Simulation summary

[HSE06@PBE] rutile GeO2 (P42/mnm), (001) surface, 5.8 Å film: IP = 9.5 eV
[DFT-PBE] ordered Sc0.75Al0.25N (11-20) surface (R-3m), 4.7 Å slab: IP = 3.4 eV
[DFT-PBEsol] orthorhombic PtSi (001) surface (Pnma), 5.9 Å slab: E_surf = 1.7 J m-2
[DFT-PBEsol] HfO2, (100) film, about 10 Å thick, with Se for the outermost O: IP = 5.6 eV
[DFT-PBEsol] ordered In0.2Ga0.4Al0.4As (R3m), Sn-for-Ga substitution (site 1 of 2), 25% Sn-doped (remark: doubtful): net spin magnetic moment per cell = 0.362 Bohr magnetons, highest spin magnetic moment among all atomic sites = 0.052 Bohr magnetons
[DFT-PBE] AgAl (11-20) surface (P-6m2), 8.9 Å slab: WF = 4.1 eV
[DFT-r2SCAN] W2MoGe2Si4 (Imm2), Bi substituting for Si (next to 4 Ge, 1 Mo, 1 Si and 4 W), 1 in 12: lattice parameter a = 3.291 Å, b = 9.858 Å, c lattice constant = 8.040 Å, average of the 10 shortest interatomic distances from the doping site = 2.767 Å, per-atom volume change ΔV/V_0 = 3.958 %
[PBEsol+SOC] Bi-I (0001) surface, 11.6 Å slab: D(E) averaged from about 0.2 eV below to about 0.2 eV above E_F = 0.230 states/eV per atom
[r²SCAN+rVV10] TaSi2C3 (P3m1), Cr-for-Ta substitution (site 2 of 2), 1/8 substitution: D(E) averaged from about 0.4 eV below to about 0.4 eV above E_F = 0.143 states/eV per atom, spin polarization ratio near the Fermi energy = -0.10 %, net spin magnetic moment per cell = 2.335 Bohr magnetons, highest spin magnetic moment among all atomic sites = 1.618 Bohr magnetons
[DFT-PBE] ordered In0.5Ga0.5Sb (11-20) surface (P3m1), 8.9 Å slab: IP = 4.6 eV
[DFT-PBE] Mg2CdZnO4 (P3m1), (11-20) surface, 5.0 Å film: conduction band minimum below the vacuum level = 3.9 eV
[PBE+D3(BJ)] Hf2ZrSe6 (C2/m), two-dimensional (2D) nanosheet, 2-layer-thick film: IP = 5.4 eV
[DFT-HSE06] InBGaAl2P5 (R3m): calculated band-gap energy = 0.9 eV
[DFT-PBE] monoclinic CoSb2 (001) surface, 11.7 Å slab: average nearest-neighbor distance = 2.496 Å, vertical distance between the film's topmost and bottommost nuclei = 9.635 Å, separation of the closest pair of atoms = 2.451 Å
[DFT-PBEsol] cubic antiperovskite Ca3PbO, Cd-for-Pb substitution, 1/8 substitution (remark: doubtful): net spin magnetic moment per cell = 0.043 Bohr magnetons
[DFT-r2SCAN] Hf4CN3 (010) surface (C2/m), 6.4 Å slab: average nearest-neighbor distance = 2.136 Å, vertical distance between the film's topmost and bottommost nuclei = 4.862 Å, separation of the closest pair of atoms = 2.079 Å
[DFT-PBE] InAlO3 (R32), neutral vacant O site (2-fold site), supercell of 40 atoms: mean outward relaxation of the nearest neighbours around the defect = 0.285 Å, maximum change in position of a host atom = 0.286 Å
[HSE06@PBE] wurtzite ZnS (11-20) surface, 7.7 Å slab: IP = 7.0 eV [experiment: ZnS (phase not stated): ionisation energy 7.5 eV (photothreshold)]
[PW91] Pb3Se2Te (Immm), (100) surface, 8.9 Å film (remark: doubtful: it includes the strain energy of another functional's geometry): E_surf = 0.3 J m-2
[DFT-PBE] ordered In0.25Ga0.25Al0.5P (P-42m), Pb-for-In substitution, 1/4 substitution: lattice parameter a = 5.644 Å, c lattice constant = 5.627 Å, average of the 4 shortest interatomic distances from the doping site = 2.689 Å, per-atom volume change ΔV/V_0 = 1.271 %
[DFT-PBE] Y2Sc2InN5 (I4/mmm): lattice parameter a = 3.359 Å, c lattice constant = 23.40 Å, mass per unit volume = 5.692 g/cm^3, average nearest-neighbor distance = 2.280 Å, separation of the closest pair of atoms = 2.232 Å
[MACE-MPA-0 (machine-learned potential)] Fe2SbAsS2 (Pc): bulk modulus = 129 GPa
[SevenNet-0 (machine-learned potential)] ZrW3O8 (P1) (remark: doubtful: it relaxed to a cell whose proportions differ from the given one's by over 8%): volume per atom = 12 Å³ per atom
[DFT-PBE] WNi (P4/mmm): D(E) averaged from about 0.2 eV below to about 0.2 eV above E_F = 0.896 states/eV per atom
[PBE+D3(BJ)] tolbachite (CuCl2) (C2/m), sheet, 4 layers: net spin moment = 0.3 μB/atom
[RPBE] GeSi5N8 (Pm), neutral N vacancy (site 6 of 8), 28-atom cell (remark: doubtful): net spin magnetic moment per cell = 0.499 Bohr magnetons, highest spin magnetic moment among all atomic sites = 0.112 Bohr magnetons
[DFT-PBEsol] ordered Mo0.875W0.125 (Im-3m), Au-for-W substitution, 1/4 substitution (remark: doubtful: the average over energy may be far from the value at the Fermi level itself, and can even change the other way): D(E) averaged from about 0.4 eV below to about 0.4 eV above E_F = 0.676 states/eV per atom
[DFT-PBE] RbC8 (P6/mmm): heat of formation = -0.1 eV/atom [experiment: RbC8 (Fddd): formation enthalpy -11.6 kcal/mol (298 K)]
[DFT-PBE] zircon-type ScPO4 (110) surface (I41/amd), 4.7 Å slab: IP = 7.8 eV
[PBE+D3(BJ)] ordered Cd0.25Hg0.75I0.75Br1.25 (Pmm2) (remark: doubtful): direction-averaged hole mass m_h (harmonic mean) = 0.665 mₑ
[GFN1-xTB (tight binding)] ordered Si0.5Ge0.5 (Amm2), Al-for-Si substitution (next to 4 Ge), 12.5% Al doping, in-plane biaxial strain of -1.2%, (100) orientation (pseudocubic {110}): calculated energy gap between occupied and unoccupied states = 0.000 eV
[revPBE] ordered W0.5Mo0.5SeTe, two-dimensional (2D) nanosheet (remark: doubtful): conduction band minimum below the vacuum level = 4.0 eV